Simulation summary

Formula  Symmetry  Theory  CIE L*  Colour parameter a*  Yellowness (b*)  Colour coordinate C* (CIELAB)
tetragonal VIrAl2  P4/mmm  r²SCAN  80  5  7  8
hexagonal Zr3RhAu2Zn3  P-62m  r²SCAN  78  -2  2  3
orthorhombic BaSrCuGeSi2  Fmmm  r²SCAN  71  -3  0.00  3
tetragonal Sc4Ir3Al16  P4/mmm  r²SCAN  79  0.00  3  3
tetragonal Hf4AlGe7  I-4m2  r²SCAN  80  0.00  2  2
tetragonal MgNi5P  P4/mmm  r²SCAN  82  2  5  5
tetragonal Sc6MgAl  P4/mmm  r²SCAN  77  4  12  12
orthorhombic Pd5Si  Cmcm  r²SCAN  82  1  5  5
HfFe6Ge6  P6/mmm  r²SCAN  77  0.00  4  4
orthorhombic ScPtCu  Cmcm  r²SCAN  76  1  1  1
NbMn2Ni9  P4/mmm  r²SCAN  83  -2  -1  3
orthorhombic ordered Sr2.5Ca0.5Ag  Immm  r²SCAN  84  0.00  4  4